{"compound": "orthorhombic HfCoSi2", "space_group": "No. 71", "method": "r2SCAN", "reflectance (450 nm) [%]": 47, "reflectance (550 nm) [%]": 48, "reflectance (633 nm) [%]": 45, "reflectance (650 nm) [%]": 44}
{"compound": "YIr2CuB", "space_group": "P4/mmm", "method": "r2SCAN", "reflectance (450 nm) [%]": 48, "reflectance (550 nm) [%]": 49, "reflectance (633 nm) [%]": 48, "reflectance (650 nm) [%]": 48}
{"compound": "orthorhombic BaLaRh2In4", "space_group": "No. 38", "method": "r2SCAN", "reflectance (450 nm) [%]": 50, "reflectance (550 nm) [%]": 50, "reflectance (633 nm) [%]": 50, "reflectance (650 nm) [%]": 49}
{"compound": "tetragonal Ti3TaMn2", "space_group": "No. 123", "method": "r2SCAN", "reflectance (450 nm) [%]": 53, "reflectance (550 nm) [%]": 52, "reflectance (633 nm) [%]": 52, "reflectance (650 nm) [%]": 52}
{"compound": "La5Sn3Cl", "space_group": "P63/mcm", "method": "r2SCAN", "reflectance (450 nm) [%]": 41, "reflectance (550 nm) [%]": 47, "reflectance (633 nm) [%]": 43, "reflectance (650 nm) [%]": 43}
{"compound": "Sr2CuZn7", "space_group": "P-4m2", "method": "r2SCAN", "reflectance (450 nm) [%]": 68, "reflectance (550 nm) [%]": 71, "reflectance (633 nm) [%]": 73, "reflectance (650 nm) [%]": 75}
{"compound": "rhombohedral YAuAl4Si2", "space_group": "No. 166", "method": "r2SCAN", "reflectance (450 nm) [%]": 50, "reflectance (550 nm) [%]": 52, "reflectance (633 nm) [%]": 48, "reflectance (650 nm) [%]": 47}
{"compound": "cubic TaNbCrFe", "space_group": "No. 216", "method": "r2SCAN", "reflectance (450 nm) [%]": 59, "reflectance (550 nm) [%]": 64, "reflectance (633 nm) [%]": 63, "reflectance (650 nm) [%]": 62}